Within HSEsol, ScInW₂N₆ (Pm, monoclinic) (under biaxial strain of -3% in the (100) plane) is found to have a softest optical mode frequency at q = 0 (negative if unstable) of 59.18 cm⁻¹.
Within DFT-r2SCAN, NaCuC2 (P4/mmm) (-0.5% uniaxial strain along [100]) is found to have a softest optical mode frequency at q = 0 (negative if unstable) of 98.84 cm⁻¹.
Zr₈MgAl (P4/m, tetragonal) was studied in DFT-PBEsol, where its softest optical mode frequency at q = 0 (negative if unstable) equals 87.38 cm⁻¹.
Within DFT (LDA), Y6InSnC2 (Fm-3m) is found to have a softest optical mode frequency at q = 0 (negative if unstable) of 59.03 cm⁻¹.
Within HISS, A15 Mo₃Sn (Pm3̄n, cubic) is found to have a softest optical mode frequency at q = 0 (negative if unstable) of 111.1 cm⁻¹.
Within EAM (force field), Zr₂AuAl₃ (R3̄m, rhombohedral) is found to have a softest optical mode frequency at q = 0 (negative if unstable) of 60.99 cm⁻¹.
Ba2HgGe (Fm-3m) was studied in DFT (LDA), where its softest optical mode frequency at q = 0 (negative if unstable) equals 54.21 cm⁻¹.
Within AM05, ZrAgAl (P-6m2) is found to have a softest optical mode frequency at q = 0 (negative if unstable) of 108.3 cm⁻¹.
HfZrSnSe6 (P312) was studied in optB88-vdW, where its softest optical mode frequency at q = 0 (negative if unstable) equals 35.51 cm⁻¹.
In₂GaBi₃ (I4̄m2, tetragonal) was studied in DFT (LDA), where its softest optical mode frequency at q = 0 (negative if unstable) equals 25.72 cm⁻¹.
Within GFN1-xTB (tight binding), CaF2-type NiSi₂ is found to have a softest optical mode frequency at q = 0 (negative if unstable) of 175.7 cm⁻¹.
NaCl-type GaTe (under biaxial strain of +0.75% in the (001) plane) was studied in DFT-HSE06, where its softest optical mode frequency at q = 0 (negative if unstable) equals 56.63 cm⁻¹.